DFT results

crystal, space group, theory, one-dimensional root-mean-square displacement of fluorine at 298 K from r2SCAN [angstrom]
ZnPtF6, R-3, "r2SCAN, harmonic", 0.115